When HI* on Al-terminated Al₃Ta(110) is calculated with rev-vdW-DF2 (remark: this method missed its lab check on binding energies; some starts fell apart, so it may be short-lived), the adsorption Gibbs free energy ΔG_ads(T, p) at T = 200 °C and p = 10 Pa, harmonic approximation is 0.72 eV, the adsorption Gibbs free energy ΔG_ads(T, p) at T = 300 °C and p = 10 Pa, harmonic approximation is 0.93 eV and the adsorption Gibbs free energy ΔG_ads(T, p) at T = 400 °C and p = 10 Pa, harmonic approximation is 1.13 eV.

We ran r²SCAN+rVV10//rev-vdW-DF2 on the decomposition of surface-bound CH₃CHCHC to surface-bound CH₂CHCHC and hydrogen adatom on Mo(110) (remark: the same calculation in rev-vdW-DF2 missed its lab check) and found that its intrinsic activation energy of the surface step, from the adsorbed reactant is 0.51 eV.

We ran r²SCAN on C on the N site in beta-trisilicon tetranitride (space group P6₃/m, no. 176) (lowest-energy structure taken separately for each charge) (remark: the supercell may bias an open shell's anisotropy; not checked against measurements) and found that its biaxial strain coefficient of the formation energy, (001) plane, tensile strain positive, charge state q = 0 is -179 meV/% and its slope of defect formation energy vs. axial tensile strain, uniaxial stress in the [100] direction, q = 0 is -52 meV/%.

When the decomposition of surface-bound CH₂C(O)CHCHCHCH to surface-bound CHCHCHCHC(CH)O and hydrogen adatom on Ir(211) is calculated with rev-vdW-DF2 (remark: not checked against measurements), the ΔE of reaction with adsorbates at infinite separation is -0.31 eV.